Ti (P6_3/mmc), vacancy-mediated Mo diffusion, on Ti's site, paired with a vacancy of Ti by optB86b-vdW on r²SCAN geometries (remark: not checked against measurements) => vacancy–solute binding energy, positive for attraction 0.13 eV
hydroxylated m-HfO2(-111) with terminal and bridging OH coverages of 2.3 and 2.3 nm⁻², surface Hf atom (bonded to 6 O, and to N of the adsorbate; 1.5 Å below the adsorbate-free surface's top heavy atom) beside intact adsorbed SiMe3(NMe2), coverage 0.76 per nm² by r²SCAN ΔSCF on r²SCAN+rVV10 geometries (remark: its lab check passed, but had no case like this; less sure for a transition metal in a compound) => Hf 4f7/2 chemical shift referenced to the substrate's own Hf 4f7/2 line 0.21 eV, Hf 4f7/2 CLS in the initial-state approximation, relative to the substrate peak 0.20 eV, Hf 4f7/2 core-level shift from the substrate line (final-state part only) 0.01 eV
Ru(CH2CHCHCHCHCH)(C6H6) (with cyclic CH2CHCHCHCHCH) adsorbed on the Ru(0001) slab by r²SCAN+rVV10//rev-vdW-DF2 (remark: the same calculation in rev-vdW-DF2 missed its lab check) => E_f [reference phases: Ru(s), CH4(g), H2(g)] 11.15 eV
cleavage of chlorine from surface-bound SiClI2, with SiI2 and Cl both staying adsorbed, on tetragonal WSi2(112) terminated by silicon by harmonic transition-state theory on rev-vdW-DF2 (remark: this method missed its lab check on barriers; no saddle was found on the path) => log10(kf/s⁻¹) at 200 °C 11.4, log10(kf/s⁻¹) at 300 °C 11.8, log10(kf/s⁻¹) at 400 °C 12.1
clean (0001) facet of Co, reaction CoCp2 → Co(C5H5)* + C5H5* (CoCp2 = bis(cyclopentadienyl)cobalt) at a full inhibitor layer of aniline (bound by aniline → C6H6N* + ½ H2; 2.0 per nm²), 1.47 nm² cell, gas at 10 Pa by transition-state theory on r²SCAN+rVV10 (remark: not checked against measurements; a surface atom is drawn up, over an unknown barrier; an upper limit; from a constrained structure, not a true saddle; the final products' energy is unknown; the true top may be higher; with estimated vibrations) => log10 of the site-normalised net rate (s⁻¹) at 150 °C, parallel reactions not considered -21.6, log10 of the site-normalised net rate (s⁻¹) at 250 °C, parallel reactions not considered -17.7, log10 of the site-normalised net rate (s⁻¹) at 350 °C, parallel reactions not considered -15.1
reaction Ni(iPr-amd)2(g) + Si2H6(g) → NiSi2(s) + 2 CH3CH(CH3)NC(CH3)NC(CH3)CH3(g) + 4 H2(g), iPr-amd: N,N'-diisopropylacetamidinate by rev-vdW-DF2 (remark: this method missed its lab check, putting depositions too far uphill) => ΔEel for the reaction -0.75 eV, free energy of reaction, ΔGr, at 200 °C and a partial pressure of 1 bar for each gas -3.77 eV, free energy of reaction, ΔGr, at 300 °C and a partial pressure of 1 bar for each gas -4.31 eV, free energy of reaction, ΔGr, at 400 °C and a partial pressure of 1 bar for each gas -4.84 eV
the reaction cyclo[CH2CH2CH2CH2CHCH]* → cyclo[CH2CH2CH2CHCHCH]* + H* on W(110) by rev-vdW-DF2 => d(C–H) at the transition state for the bond being cleaved 1.55 Å, magnitude of the imaginary frequency at the transition state in the rigid-slab approximation 941 cm^-1, net Bader charge on the adsorbate in the activated complex -0.94 e, ΔZPE‡ (forward) -0.14 eV
amorphous InGaZnO4 of low density (5.53 g/cm³), O atom (neighbours Ga at 1.83 Å (which has 4 O), Zn at 1.91 Å (3 O), Zn at 1.91 Å (4 O); 2.93 Å from the defect) at an O vacancy holding two H (charge +1; as two H on metals; the missing O was bonded to 1 Ga and 2 Zn; nearest metals Zn at 1.8 Å, Ga at 2.2 Å, Zn at 2.5 Å, Zn at 3.3 Å and Ga at 3.7 Å) by LAK on r²SCAN geometries (remark: a learned potential made the glass; the structure isn't a minimum in HSE06; this form is never the stable one in HSE06) => Ns↑ − Ns↓ in the atom's PAW sphere 0.002 electrons, p-orbital spin population in the atom's PAW sphere 0.069 electrons
a 4-layer stack of WSe2 in AbA BcB CbC AcA stacking, sites lettered from the bottom, anions in capitals by rev-vdW-DF2 (remark: not checked against measurements) => a (fixed at the monolayer value) 3.299 Å, per-interface interlayer cohesive energy 22.66 meV/Å^2, electrostatic potential offset between vacuum plateaus (top minus bottom) 0.0 mV, out-of-plane 2D polarization (positive upward) 0.000 pC/m
Al-doped monoclinic HfO2 (P21/c) with Al on 6.25% of cation sites and charge-compensating vacancies on 1.56% of O sites, clamped to the polar phase's (001) plane at +1% biaxial strain, in its own lowest orientation, one quasi-random Hf30Al2O63 cell by r²SCAN+rVV10 => mass density 9.871 g/cm³, effective frequency of the polar phonons 350 cm^-1
gas-phase dissociation HfEt(NMe2)3⁺ (rearranged) → Hf(NMe2)3⁺ + C2H5 by ωB97M-V//ωB97X-D3(BJ) (remark: not checked against measurements) => D(0 K) 1.37 eV
orthorhombic (Pca2_1) Hf0.5Zr0.5O2(001) ferroelectric capacitor with W(110) electrodes at zero bias, 8 cation planes thick, ordered alloy, bcc W strained to fit the film, abrupt single-domain model, polarization counted from cubic fluorite, with 1 O removed for each outermost cation at its top interface by RPBE on r²SCAN+rVV10 geometries (remark: not checked against measurements; such voltages were far off in lab checks, mostly with the wrong sign) => built-in potential at zero displacement field (top minus bottom electron barrier) -0.63 V
gaseous TaCl4(OAc)⁺, doublet, cation of: (acetato)tetrachlorotantalum by ωB97X-D3(BJ) => smallest chlorine–tantalum–oxygen angle 84 °, maximum Cl–Ta–O valence angle 154 °, O–Ta–O angle 62 °
CuAl (C2/m), Cu on the Al site, site of multiplicity 2 and symmetry 2/m, cell with β = 125° by r²SCAN + dilute-defect thermodynamics (remark: not checked against measurements) => effective formation energy at 300 °C in the stoichiometric crystal 0.42 eV, Arrhenius formation energy at 300 °C in Al-rich material (0.2 at.% excess Al) 0.94 eV, Arrhenius formation energy at 300 °C in Cu-rich material (0.2 at.% excess Cu) -0.02 eV
free-standing ZrO2 slab (parent phase: monoclinic P21/c, orientation: (-101), cation layers: 7), bare by one-shot HSE06 on r²SCAN+rVV10 orbitals and geometries (remark: not checked against measurements) => γ_surf (mean of both faces) 1.35 J/m², energy difference E − Em (m: bulk monoclinic P21/c phase) 427.5 meV per cation
gas-phase dissociative ionization e⁻ + GaMeI → GaMe + I⁺ + 2 e⁻ by B2GP-PLYP-D3(BJ)//ωB97X-D3(BJ) (remark: not checked against measurements) => 0 K thermochemical threshold energy 12.04 eV